DFT (PBEsol) gives a (100) slab of TiHf2NbO8 (Cmmm, no. 65) (film thickness 10.1 Å) a work function of 4.99 eV. DFT (PBEsol) predicts that the (11-20) surface of CaPuO4 (R-3m) (7.7 Å film) (remark: doubtful) has a work function of 4.15 eV.